At the r²SCAN+SOC level, beta-CdP2 (space group P43212) shows a σ/τ (undoped, 900 K) of 0.00049 ×10¹⁸ per Ω m s.

According to r²SCAN+SOC, ordered Mg0.5Hg0.5S (space group P3m1, #156) (remark: The undoped crystal's own electrons and holes change the coefficient by 10 μV/K or more up to 10¹⁸ per cm³ at 900 K, and the second set's often at heavier doping and lower temperature too. Those values hang on the gap, and on giving electrons and holes the same relaxation time. r2SCAN usually makes a gap too narrow. HSE06 gives these bands a gap of 1.72 eV) has a σ/τ (undoped, 600 K) of 9.3e-05 ×10¹⁸ per Ω m s and a σ/τ (undoped, 900 K) of 0.0066 ×10¹⁸ per Ω m s.

According to HSE06+SOC, Ag2BeSnS4 (space group I-42m, #121) has a σ/τ (undoped, 900 K) of 0.0010 ×10¹⁸ per Ω m s.

According to r²SCAN+SOC, Ba2HfTe2S2 (space group I4/mmm, #139) (remark: The undoped crystal's own electrons and holes change the coefficient by 10 μV/K or more up to 10¹⁸ per cm³ at 300 K, up to 10¹⁹ at 600 K and up to 10²⁰ at 900 K, and the second set's often at heavier doping and lower temperature too. Those values, of which some even have their sign reversed, hang on the gap, and on giving electrons and holes the same relaxation time. r2SCAN usually makes a gap too narrow. HSE06 gives these bands a gap of 0.56 eV) has a σ/τ (undoped, 300 K) of 0.015 ×10¹⁸ per Ω m s, a σ/τ (undoped, 600 K) of 0.42 ×10¹⁸ per Ω m s and a σ/τ (undoped, 900 K) of 1.6 ×10¹⁸ per Ω m s.

At the HSE06+SOC level, SrCaMgP2 (space group Cmc21, #36) shows a σa/τ (undoped, 900 K) of 0.00014 ×10¹⁸ per Ω m s, an intrinsic b-axis conductivity normalised by the relaxation time τ at 900 K of 3.8e-05 ×10¹⁸ per Ω m s and an undoped electrical conductivity over relaxation time along the c axis at 900 K of 8.8e-05 ×10¹⁸ per Ω m s.

At the HSE06+SOC level, ordered Sc2Se2.5S0.5 (space group C2/m, #12) shows an undoped electrical conductivity over relaxation time along the best-conducting direction at room temperature of 0.0012 ×10¹⁸ per Ω m s, an undoped electrical conductivity over relaxation time along the best-conducting direction at 600 K of 0.16 ×10¹⁸ per Ω m s, an undoped electrical conductivity over relaxation time along the best-conducting direction at 900 K of 1.0 ×10¹⁸ per Ω m s, an undoped σ/τ along the second-best conducting axis at room temperature of 0.0012 ×10¹⁸ per Ω m s, an undoped σ/τ along the second-best conducting axis at 600 K of 0.15 ×10¹⁸ per Ω m s and an undoped σ/τ along the second-best conducting axis at 900 K of 0.98 ×10¹⁸ per Ω m s.

According to HSE06+SOC, Pt2TeSe3 (space group C2/m) has an undoped electrical conductivity over relaxation time along the best-conducting direction at room temperature of 0.014 ×10¹⁸ per Ω m s, an undoped electrical conductivity over relaxation time along the best-conducting direction at 600 K of 0.64 ×10¹⁸ per Ω m s, an undoped electrical conductivity over relaxation time along the best-conducting direction at 900 K of 2.8 ×10¹⁸ per Ω m s, an undoped σ/τ along the second-best conducting axis at room temperature of 0.0099 ×10¹⁸ per Ω m s, an undoped σ/τ along the second-best conducting axis at 600 K of 0.51 ×10¹⁸ per Ω m s and an undoped σ/τ along the second-best conducting axis at 900 K of 2.4 ×10¹⁸ per Ω m s.

According to HSE06+SOC, RhAsTe (space group P213, #198) has a σ/τ (undoped, 600 K) of 0.0019 ×10¹⁸ per Ω m s and a σ/τ (undoped, 900 K) of 0.077 ×10¹⁸ per Ω m s.